| compound | space group | theory | remark | result |
|---|---|---|---|---|
| tetragonal Br2LaO2Pu | P4mm, tetragonal | r2SCAN+rVV10 | - | hole effective density of states (Nv) at 300 K 6.5e+20 cm^-3; spacing between the uppermost valence band and the next one of like spin 0.00 eV; separation of the valence-band edges of the two spin channels 2.76 eV |
| trigonal Cl6IrLiTl2 | P-3m1, trigonal | r2SCAN + spin-orbit coupling | - | SOC-induced valence-band spin splitting 0.00 meV; linear spin-splitting coefficient for holes 0.00 eV Å; conduction-band spin splitting 0.00 meV; spin-splitting strength α in the conduction band 0.00 eV Å |
| SmZnAsO | P4/nmm | r2SCAN shifted to the HSE06 gap | 4f levels left out | computed offset of the absorption onset above the band gap 1.01 eV; optical absorption edge at 10 μm⁻¹ (direct transitions only) 3.23 eV; α_dir(589 nm) 0.063 per μm; ideal PCE at 0.5 μm absorber thickness (direct transitions only) 5.3 % |
| CsKPaCl6 | P-31c | r2SCAN+rVV10 | - | Pa atomic magnetic moment μ(Pa) 0.92 μ_B |
| α-molybdenum dichloride | - | r2SCAN+U+rVV10 | - | minimum molybdenum–chlorine bond distance d_min 2.37 Å |
| monoclinic GaI7Te | Pc, monoclinic | r2SCAN+rVV10 | - | ΔE(VB1–VB2) 0.00 eV |
| tetragonal Cs5O2PtSe | P4/mmm, tetragonal | r2SCAN+rVV10 | - | oxygen electric field gradient (Vzz) -8.40 ×10²¹ V/m²; electric field gradient asymmetry η at the oxygen nucleus 0.09; O quadrupolar coupling constant CQ (absolute value) 5.20 MHz; highest O NQR frequency 1.56 MHz; selenium electric field gradient (Vzz) -0.72 ×10²¹ V/m²; electric field gradient asymmetry η at the selenium nucleus 0.24 |
| Ga3O3N | P-6 | r2SCAN | - | Pugh ratio (K/G) 3.26; longitudinal wave speed cL 6.50 km/s; vt 3.03 km/s; mean sound speed 3.41 km/s; Debye temperature 433 K; theoretical minimum κL 1.3 W/(m·K) |